DFT results

According to PBE0-D3(BJ)/SMD//B3LYP-D4, the aqueous cleavage of the Si-O bond of Si(CH3)2-O in the ring Si(CH3)2O(SiH2O) (a cluster model of a low-k organosilicate) by HF with H3O⁺ (3 more waters included explicitly, 1 mol dm⁻³ etchant with its components already associated, proceeds associatively) (remark: this method missed its lab check; in ωB97M-V/SMD it lies below a neighboring minimum, so is no barrier from that side) has a G(TS2) − G(separated reactants) for H transfer at 25 °C of 34.9 kJ/mol.

According to ωB97M-V/SMD//B3LYP-D4, Si–O scission (cluster: Si(CH3)F2-OSiH3, model for: low-k SiCOH, etchant: aq. F⁻) (with 3 extra explicit water molecules and 1 M etchant, via an associative route) (remark: this method missed its lab check; no saddle was found, so a constrained structure stands in for it) has a Gibbs free energy of TS2 (Si–O bond cleavage) relative to the separated reactants at 25 °C of 75.9 kJ/mol.

According to LC-ωPBE-D3(BJ)/SMD//B3LYP-D4, the O-O-bond-conserving cleavage of the Si-N bond of Si(OH)F2-NHSiH3 by anionic HO2⁻ in water (cluster model of silicon nitride) (with 3 extra explicit water molecules and 1 M etchant, via an associative route) (remark: this method missed its lab check; in ωB97M-V/SMD it lies below a neighboring minimum, so is no barrier from that side) has a G(TS2) − G(separated reactants) for H transfer at 25 °C of -4.8 kJ/mol and a ΔG_TS4 relative to the sum of the isolated reactants (Si-N scission, T = 25 °C) of 5.6 kJ/mol.

At the r²SCAN-D4/SMD//B3LYP-D4 level, the Si-Cl cleavage reaction between the HF2⁻ anion and halogen-etched silicon in aqueous media (cluster model: Si(SiH3)3-Cl) (with 2 extra explicit water molecules and 1 M etchant, via an associative route) (remark: this method missed its lab check; no saddle was found, so a constrained structure stands in for it) shows a Gibbs free energy of TS2 (Si–Cl bond cleavage) relative to the separated reactants at 25 °C of -2.0 kJ/mol.

At the ωB97M-V/C-PCM//B3LYP-D4 level, the aqueous cleavage of the Si-Si bond of SiF-Si at a corner of a ten-atom cage cut from silicon and capped with H, as on a (111) face (a cluster model of silicon) by water (helped by NH3) (with 3 extra explicit water molecules and 1 M etchant, via an associative route) (remark: this method missed its lab check; no saddle was found, so a constrained structure stands in for it) shows a ΔG(TS2, Si–Si cleavage) vs. separated reactants at 25 °C of 45.0 kJ/mol.

At the ωB97M-V/SMD//B3LYP-D4 level, the aqueous cleavage of the Si-N bond of Si(OSiH3)(NH2)2-NHSiH3 (a cluster model of silicon oxynitride) by HO2⁻ (keeping its O-O bond) (with 3 extra explicit water molecules and 1 M etchant, via an associative route) (remark: this method missed its lab check; in ωB97M-V/SMD it lies below a neighboring minimum, so is no barrier from that side) shows a G(TS2) − G(separated reactants) for H transfer at 25 °C of 42.7 kJ/mol.

At the PBE0-D3(BJ)/SMD//B3LYP-D4 level, HF2⁻-mediated Si–O bond scission in the SiO2 model cluster Si(OSiH3)(OH)2-OSiH3 in water (with 2 extra explicit water molecules and 1 M etchant, via an associative route) (remark: this method missed its lab check; in ωB97M-V/SMD it lies below a neighboring minimum, so is no barrier from that side) shows a G(TS2) − G(separated reactants) for H transfer at 25 °C of 37.0 kJ/mol.

According to ωB97M-V/SMD//B3LYP-D4, aqueous cleavage of the Ge-O bond in Ge(GeH3)3-OGeH3 (cluster model of germanium's native oxide) by H3PO4 (with 3 extra explicit water molecules and 1 M etchant, via an associative route) (remark: this method missed its lab check; no saddle was found, so a constrained structure stands in for it) has a Gibbs free energy of TS2 (Ge–O bond cleavage) relative to the separated reactants at 25 °C of 23.6 kJ/mol.